First-principles data

r2SCAN run on wurtzite AlN with In on 41.7% of the cation sites, stress-free, one quasi-random Al28In20N48 cell, single domain (remark: the same calculation in r2SCAN+rVV10 missed its lab check) finished: piezoelectric strain coefficient d33 = 5.6 pm/V, piezoelectric strain coefficient d31 = -2.6 pm/V, piezoelectric strain coefficient d15 = -4.6 pm/V, effective piezoelectric coefficient d33,f of a clamped film along c = 3.89 pm/V
HSE06 run on α-quartz SiO₂ (P3₂21), C-P pair (CO–PSi), charge +1, spin 1, about C1 symmetry, nucleus: O with 1 P at 1.53 Å and 1 Si at 1.66 Å, 2.64 Å from the atom with the most spin finished: local p-channel spin population (PAW-sphere projection) = 0.026 electrons
r2SCAN-D4//ωB97X-D3(BJ) run on the gas-phase dissociation AlMe2(OSiMe3) → AlMe(OSiMe3) + CH3 (remark: not checked against measurements) finished: bond strength (BDE, 0 K) = 3.25 eV
RPBE + defect scattering theory run on HfSi (Pnma), Si on Hf's site (remark: not checked against measurements; only the initial slope, as a whole at.% may add far less; spin-orbit coupling would change it) finished: isotropic average of the dilute-limit defect resistivity per at.% = 48.3 μΩ cm per at.%
r2SCAN+rVV10 run on brookite-phase TiO₂ with 2 aluminum substituted for titanium and 1 oxygen vacancy for every 16 formula units, lowest arrangement found, stress-free, space group P1 (remark: not checked against measurements; the brookite cell's phonons weren't tested) finished: smallest unit cell dimension = 5.110 Å, length of the intermediate cell axis = 5.428 Å, longest lattice parameter = 9.130 Å, V/Z = 31.65 Å³, maximum displacement from an ideal lattice site = 0.35 Å
r2SCAN-D4//ωB97X-D3(BJ) run on the gas-phase dissociative electron attachment e⁻ + LuCl3 → LuCl2 + Cl⁻ (remark: not checked against measurements) finished: minimum energy thermochemically required for the reaction at 0 K = 1.66 eV
PBEsol run on Al/F co-substituted rutile TiO₂ (1 Ti-site Al and 1 O-site F per 8 f.u.), lowest arrangement found, (110) film at 0% biaxial strain, space group Cm, the ideal rutile cell's axes a ≤ b, single domain at 0 K and fixed strain (remark: the same calculation in r2SCAN+rVV10 missed its lab check; the cell is polar, so this may be a frozen ferroelectric's response; undoped rutile TiO2 comes out much too soft) finished: minimum eigenvalue of the total (electronic + ionic) dielectric tensor = 81.4, principal static dielectric constant ε_2 (ε_1 ≤ ε_2 ≤ ε_3) = 83.5, largest principal static dielectric constant = 172
a collision-limit estimate on CCSD(T)//PBE0-D3(BJ) run on gas-phase reaction BH(NMe2)2 → BH(NMe2) + NMe2 (remark: not checked against measurements) finished: upper bound on log10(k∞/s⁻¹) at 200 °C = -31.7, upper bound on log10(k∞/s⁻¹) at 300 °C = -22.7, upper bound on log10(k∞/s⁻¹) at 400 °C = -16.3
r2SCAN run on HfZrO₄ (Pc), interstitial B (Bᵢ), an ordered alloy, in the lowest form on its migration path (remark: a rival form or path lies close; not checked against measurements) finished: defect relaxation volume in charge state +3 at E_F = E_VBM = 8.9 Å³, V_rel (q = +3, E_F = CBM) = 15.2 Å³
HSE06 on r2SCAN geometries run on amorphous In-Ga-Zn oxide (In:Ga:Zn = 3:1:1), In atom (bonded to 7 O; 3.68 Å from the defect) at an O vacancy holding one H (charge -1; as H on metal; the missing O was bonded to 2 In and 2 Zn; nearest metals Ga at 1.6 Å, In at 1.6 Å, Zn at 2.1 Å, Ga at 3.2 Å and Zn at 3.4 Å) (remark: such values missed their lab check, which had only other elements; a learned potential made the glass; it may ionize in a larger cell; metals trap two of the electrons, and in HSE06 such forms are almost never as stable as charge +1; the sign means little, as η is near 1) finished: QCC C_Q for In-115 = -196 MHz
r2SCAN run on amorphous InGaZnO4 of low density (4.75 g/cm³), Zn atom (neighbours O at 1.89, 2.08, 2.10 and 2.13 Å; nearest metal Zn at 3.02 Å; 4.87 Å from the defect) at an O vacancy (charge +1; the missing O was bonded to 2 In and 1 Zn; nearest metals In at 2.0 Å, In at 2.5 Å, Zn at 2.7 Å, Ga at 3.3 Å and In at 3.6 Å) (remark: a learned potential made the glass; this form is never the stable one in HSE06) finished: spin-up minus spin-down s-electron count in the atomic PAW sphere = 0.003 electrons, l = 1 projected spin population in the atom's PAW augmentation sphere = 0.002 electrons, d-orbital spin population in the atom's PAW sphere = 0.001 electrons
PBE0-D3(BJ)//ωB97X-D3(BJ) run on gas-phase dissociative ionization e⁻ + Ir(chd) → Ir⁺ + chd + 2 e⁻, chd: 1,3-cyclohexadiene (remark: not checked against measurements; includes a large, rough spin-orbit shift; a ground state's spin is unsure) finished: minimum energy thermochemically required for the reaction at 0 K = 11.22 eV
ωB97M-V/C-PCM//B3LYP-D4 run on Si-H bond oxidation by aqueous HO₂⁻ (SiGe cluster model Si(GeH₃)₃-H), 3 further explicit waters, etchant at 1 mol/L, multistep oxidation (remark: this method missed its lab check; the change with temperature is unreliable; probably too high, as this functional overestimates saddles with a long O-O bond) finished: log10(k_Eyring/s⁻¹) per bond at 80 °C with 1 mol/L etchant = -1.3
r2SCAN run on amorphous indium gallium zinc oxide (In:Ga:Zn = 2:1:3 in atomic ratio) with interstitial hydrogen, charge +1, as a hydroxyl whose O is bonded to Ga at 1.91 Å, Zn at 2.23 Å, In at 2.30 Å, with the next O 1.62 Å from H (remark: a learned potential made the glass; this method's wavenumbers just missed their lab check) finished: calculated harmonic O-H stretch frequency = 2838 1/cm, O–H distance = 1.012 Å, H Bader charge = 0.63 e
harmonic transition-state theory on RPBE//rev-vdW-DF2 run on elementary step SiCl₂I₂* → SiCl₂I* + I* on the Si-terminated (011) surface of MnP-type RhSi (axes b < a < c) finished: 300 °C reverse rate constant per site at unit coverages, log10(k/s⁻¹) = 1.8, log10 of the reactive sticking coefficient at 300 °C = -8.7
r2SCAN run on monoclinic HfO₂ (P2₁/c), substitutional Pb impurity at the Hf site (PbHf), in its lowest form at each charge (remark: not checked against measurements) finished: lowest principal elastic dipole moment at charge 0 (positive sign: defect expands the lattice) = 4.4 eV, second-largest principal component of the elastic dipole tensor for charge state 0 (positive if the defect expands the lattice) = 7.1 eV, maximum eigenvalue of the elastic dipole tensor P_ij for q = 0 (positive = expansive) = 7.7 eV
RPBE//PBE0-D3(BJ) run on gas-phase reaction Al(CH3CH2CH2CH2)(CH3)2 → Al(C2H5)(CH3)2 + C2H4 (remark: not checked against measurements) finished: reaction enthalpy at 298 K = 64.2 kJ mol⁻¹
scalar-relativistic r2SCAN run on Sn–Re pair (neutral atoms, isolated), lowest electronic state found, positive if the Re end is positive finished: dipole moment function μ(R) at R = 1.5 Å = -0.30 D, dipole moment function μ(R) at R = 1.6 Å = -0.20 D, dipole moment function μ(R) at R = 1.8 Å = 0.52 D, dipole moment function μ(R) at R = 2 Å = 1.34 D, dipole moment function μ(R) at R = 2.2 Å = 1.55 D, dipole moment function μ(R) at R = 2.4 Å = 1.62 D
transition-state theory on HSE06-D3(BJ)//r2SCAN+rVV10 run on hydroxylated m-ZrO₂(-111) (4.5 bridging OH nm⁻²), reaction OH* + aniline → NHPh* + H2O (surface group's replacement), 1.33 nm² cell (remark: not checked against measurements; the barrier may be largely the molecule's release from another site; the product isn't quite the equation's; the products lie above the transition state) finished: log10 k_ads→TS (k in s⁻¹) at 100 °C = 11.6, log10 k_ads→TS (k in s⁻¹) at 200 °C = 11.8, log10 k_ads→TS (k in s⁻¹) at 300 °C = 11.9, log10 k_ads→TS (k in s⁻¹) at 400 °C = 12.0
r2SCAN+SOC + Boltzmann transport with a constant mean free path run on YAuSi (P63/mmc), r2SCAN structure (remark: not checked against measurements) finished: transverse ordinary magnetoresistance Δρ/ρ_0 (three-axis mean, B × mean free path = 100 T·nm) = 1.5 %, transverse ordinary magnetoresistance Δρ/ρ_0 (three-axis mean, B × mean free path = 1000 T·nm) = 43 %, three-axis-averaged longitudinal orbital magnetoresistance at Bλ = 100 T·nm = 0.35 %, three-axis-averaged longitudinal orbital magnetoresistance at Bλ = 1000 T·nm = 8.3 %
r2SCAN-D4//ωB97X-D3(BJ) run on the gas-phase dissociative electron attachment e⁻ + dmamp → (CH3)2NCH2C(CH3)2⁻ + O, parent molecule: 1-dimethylamino-2-methyl-2-propoxyl radical (remark: not checked against measurements) finished: minimum energy thermochemically required for the reaction at 0 K = 4.06 eV
B3LYP-D4/C-PCM run on Si-O bond breaking by H₂SO₄(aq) in SiO₂ modeled as a Si(OSiH₃)₂(OH)-OSiH₃ cluster, 3 further explicit waters, etchant at 1 mol/L, its parts already together, associative path (remark: this method missed its lab check) finished: G(top) − G(bottom) at 25 °C for the two points that set the ωB97M-V barrier = 67.0 kJ mol⁻¹
r2SCAN run on wurtzite AlN co-doped with In (8.33% of cation sites) and Y (8.33% of cation sites), stress-free, one quasi-random Al40In4Y4N48 cell finished: open-circuit longitudinal sound velocity along the c axis = 9.43 km/s
r2SCAN+rVV10 run on polar orthorhombic (Pca21) Hf₀.₅Zr₀.₅O₂ with Gd on 6.25% of the cation sites and compensating vacancies on 1.56% of the O sites, (001) film at -2% biaxial strain, one quasi-random Hf15Zr15Gd2O63 cell, uniform polarization reversal with the polar and spacer layers swapping roles finished: mean anion shift relative to the cation sublattice = 0.567 Å, effective charge of an anion over its travel = -2.03 e